Calculated properties

crystal  symmetry  theory  remark  formation energy per atom [eV per atom]  lab value
AgZr  R-3m, rhombohedral  PET-MAD-S 1.6 (machine-learned potential)  -  0.2  -
Fe6PtNi  P4/mmm  DFT (PBE)  doubtful: it includes the strain energy of another functional's geometry  0.0  -
ClHLi2O  Pnma, orthorhombic  WC  doubtful: it includes the strain energy of another functional's geometry  -1.7  -
CHf2In MAX phase  P6_3/mmc, hexagonal  DFT (PBEsol)  doubtful: it includes the strain energy of another functional's geometry  -0.8  -
Au3Bi2  P-3m1  DFT (PBE)  -  0.0  -
CdO4SiZn  Pmc2_1, orthorhombic  DFT (PBEsol)  -  -1.8  -
IrO4Ta  Cmmm, orthorhombic  DFT (PBEsol)  doubtful: it includes the strain energy of another functional's geometry  -1.8  -
AuC2InMn6  P4/mmm, tetragonal  r2SCAN meta-GGA  doubtful: it includes the strain energy of another functional's geometry  -0.2  -
NbS2  I4_1/a, tetragonal  DFT (PBE)  doubtful: it includes the strain energy of another functional's geometry  -0.9  NbS2 (phase not stated): formation enthalpy -356 kJ/mol (298.15 K)
ordered Mg0.5Zn0.5O  P-1, triclinic  MACE-MPA-0 (machine-learned potential)  -  -2.1  -
MoSi6TaW  Cm, monoclinic  SevenNet-0 (machine-learned potential)  -  -0.5  -
KNiP3O9  R3  DFT (PBE)  -  -2.0  -